With CCSD(T)//PBE0-D3(BJ), we obtain for the gas-phase reaction SnEtCl3 → SnHCl3 + C2H4 (remark: not checked against measurements) a Δ‡H at 298 K (one step) of 317.9 kJ/mol.
With ωB97X-D3(BJ), we obtain for gaseous TiF2Cl2⁺ (doublet, cation of: dichlorodifluorotitanium) a Ti–F distance (center to ligand) of 1.697 angstrom, a Ti–Cl distance (center to ligand) of 2.238 angstrom, a bond angle ∠(Cl–Ti–Cl) of 73 degrees, a chlorine–titanium–fluorine angle of 116 degrees and a bond angle ∠(F–Ti–F) of 114 degrees.